Compound & Space group & Case & Method & Result \\
\hline
tetragonal BaZnAsF & P4/nmm & La$_\text{Ba}$ center, in the growth that favours it most & r²SCAN with HSE06 band edges & formation energy at the VBM for charge state +1 -0.80 eV; formation energy at the VBM for charge state 0 0.20 eV \\
beta-Co2As2O7 & C2/m & - & r²SCAN+U & d$_{NN}$(As–O) 1.68 Å; d$_{NN}$(Co–O) 2.07 Å \\
tetragonal Ni$_4$Pt (101) & I4/m & Ni-terminated, with Ni and Pt beneath & r²SCAN & displacement of surface nickel atoms away from the middle of the slab -0.20 Å \\
8H-ZnS & - & V$_\text{S}$ (q = 0) center, site 2b at 1/3 2/3 0.84, S-rich & r²SCAN & E$_f$ (unrelaxed) 4.60 eV; change in net magnetic moment 0.0 Bohr magnetons \\
trigonal Ca$_3$Ag$_2$Sn$_2$P$_4$ & P$\bar{3}$m1 & - & r²SCAN+rVV10 & E$_{exfol}$ 26.4 meV Å⁻²; per-atom exfoliation energy 36 meV per atom; E$_{exf}$ (lower-energy stacking) 45.1 meV Å⁻²; monolayer WF 3.53 eV; single-layer thickness (outermost atoms, center to center) 13.99 Å \\
SrTiGeO5 & P21/c & neutral Ge vacancy, Ge-rich & r²SCAN & formation energy E$_f$ 8.63 eV \\
La3ZnAlS7 & P63 & interstitial H, in the growth that favours it most & r²SCAN with HSE06 band edges & defect formation energy at mid-gap 1.46 eV \\
monoclinic HfZrO$_4$ & Pc & Al$_\text{Hf}$–W$_\text{Hf}$ complex, an ordered alloy & HSE06 & pairing energy (> 0 is attractive) for Al$_\text{Hf}$ (q = 0) + W$_\text{Hf}$ (q = +2) -> (Al$_\text{Hf}$-W$_\text{Hf}$) (q = +2) 0.47 eV; pairing energy (> 0 is attractive) for Al$_\text{Hf}$ (q = -1) + W$_\text{Hf}$ (q = +2) -> (Al$_\text{Hf}$-W$_\text{Hf}$) (q = +1) 0.75 eV; pairing energy (> 0 is attractive) for Al$_\text{Hf}$ (q = -1) + W$_\text{Hf}$ (q = +1) -> (Al$_\text{Hf}$-W$_\text{Hf}$) (q = 0) 0.46 eV; pairing energy (> 0 is attractive) for Al$_\text{Hf}$ (q = -1) + W$_\text{Hf}$ (q = 0) -> (Al$_\text{Hf}$-W$_\text{Hf}$) (q = -1) 0.05 eV; pairing energy (> 0 is attractive) for Al$_\text{Hf}$ (q = -1) + W$_\text{Hf}$ (q = -1) -> (Al$_\text{Hf}$-W$_\text{Hf}$) (q = -2) 0.09 eV \\